AlInO3 [R3c, No. 161] by SevenNet-l3i5 (machine-learned potential) => elastic constant C44 83.16 GPa, Poisson's ratio (Voigt–Reuss–Hill average) 0.268, polycrystalline longitudinal elastic wave velocity vl 6.969 km s⁻¹, isotropic aggregate VS 3.925 km s⁻¹, θD from elastic constants 592.5 K
AsBr3Cl2Mg4 [P-62m, No. 189] by GGA-PBEsol => elastic constant C44 15.79 GPa, highest Gamma-point phonon wavenumber of the calculated cell 305.6 cm^-1, enthalpy of mixing ΔH_mix from the P-62m end members Mg4AsCl5 and Mg4AsBr5 -5.221 meV atom⁻¹, Poisson's ratio (Voigt–Reuss–Hill average) 0.349, polycrystalline longitudinal elastic wave velocity vl 3.913 km s⁻¹, isotropic aggregate VS 1.887 km s⁻¹
ordered Sc0.8In0.2N [I4/mmm, No. 139] by GGA-PBEsol => elastic constant C44 146.3 GPa
CdPbSe2 [R-3m, No. 166] by GGA-PBEsol => elastic constant C44 30.37 GPa, Poisson's ratio (Voigt–Reuss–Hill average) 0.326, polycrystalline longitudinal elastic wave velocity vl 3.491 km s⁻¹, isotropic aggregate VS 1.774 km s⁻¹, θD from elastic constants 202.2 K
BrCl2Li3 [I4/mmm, No. 139] by GGA-PBEsol => elastic constant C44 22.39 GPa, Poisson's ratio (Voigt–Reuss–Hill average) 0.231, polycrystalline longitudinal elastic wave velocity vl 4.825 km s⁻¹, isotropic aggregate VS 2.855 km s⁻¹, θD from elastic constants 361.9 K
Li2TaNbO6 [R-3] by MACE-MPA-0 (machine-learned potential) => elastic constant C44 105.3 GPa, Poisson's ratio (Voigt–Reuss–Hill average) 0.224, polycrystalline longitudinal elastic wave velocity vl 6.816 km s⁻¹, isotropic aggregate VS 4.063 km s⁻¹, θD from elastic constants 601.6 K
IrPd2NiGe2 [P-4m2] by PET-OMat-S (machine-learned potential) => elastic constant C44 26.51 GPa, Poisson's ratio (Voigt–Reuss–Hill average) 0.383, polycrystalline longitudinal elastic wave velocity vl 4.374 km s⁻¹, isotropic aggregate VS 1.905 km s⁻¹, θD from elastic constants 260.2 K
C2MoSi [P63mc, No. 186] by PET-OMat-S (machine-learned potential) => elastic constant C44 60.81 GPa, Poisson's ratio (Voigt–Reuss–Hill average) 0.343, polycrystalline longitudinal elastic wave velocity vl 7.500 km s⁻¹, isotropic aggregate VS 3.667 km s⁻¹, θD from elastic constants 540.9 K